First-principles data

- polar orthorhombic hafnia [Pca21, #29], Zr–Y defect pair (Zr_Hf–Y_Hf), charge +1, spin 1, about C1 symmetry, nucleus: O with 2 Hf at 2.10 to 2.14 Å, 1 O at 2.31 Å and 1 Y at 2.37 Å, 4.39 Å from the atom with the most spin: DD-PBE0 on HSE06 geometries (remark: the electron may be partly the host's own) ¹⁷O isotropic hyperfine coupling constant -24.7 MHz, ¹⁷O dipolar hyperfine coupling T (A∥ = a_iso + 2T) -44.6 MHz, oxygen-17 quadrupole coupling constant (QCC) -9.43 MHz, site spin magnetisation (Voronoi-cell integration) 0.568 electrons
- corundum (aluminum oxide), Zr–C defect pair (Zr_Al–C_Al), charge +1, spin 1/2, about C3 symmetry, nucleus: O with 2 Al at 1.77 to 1.80 Å and 1 Zr at 2.00 Å, 2.66 Å from the atom with the most spin, mean of 3 alike: DD-PBE0 on HSE06 geometries (remark: this charge is never the stable one) ¹⁷O isotropic hyperfine coupling constant -6.75 MHz, ¹⁷O dipolar hyperfine coupling T (A∥ = a_iso + 2T) -3.15 MHz, oxygen-17 quadrupole coupling constant (QCC) -3.07 MHz, site spin magnetisation (Voronoi-cell integration) 0.020 electrons
- ordered Hf0.5Zr0.5O2 [Pc, #7], vacancy–Ga defect pair (V_O–Ga_Hf), polar orthorhombic phase, Hf and Zr in alternate (001) planes, charge +2, spin 1/2, on the O site with 2 Hf and 1 Zr at a mean 2.11 Å, about C1 symmetry, nucleus: O with 2 Zr at 2.13 to 2.45 Å and 2 Hf at 2.18 to 2.25 Å, 2.79 Å from the atom with the most spin: DD-PBE0 on HSE06 geometries ¹⁷O isotropic hyperfine coupling constant -5.95 MHz, ¹⁷O dipolar hyperfine coupling T (A∥ = a_iso + 2T) -5.88 MHz, oxygen-17 quadrupole coupling constant (QCC) -1.67 MHz, site spin magnetisation (Voronoi-cell integration) 0.031 electrons
- zinc oxide (ZnO), Sn–Cu defect pair (Sn_Zn–Cu_Zn), charge +2, spin 1/2, about C1 symmetry, nucleus: O with 1 Cu at 1.89 Å and 3 Zn at 1.95 to 2.01 Å, 1.89 Å from the atom with the most spin: DD-PBE0 on HSE06 geometries ¹⁷O isotropic hyperfine coupling constant -18.1 MHz, ¹⁷O dipolar hyperfine coupling T (A∥ = a_iso + 2T) -12.2 MHz, oxygen-17 quadrupole coupling constant (QCC) -1.07 MHz, site spin magnetisation (Voronoi-cell integration) 0.067 electrons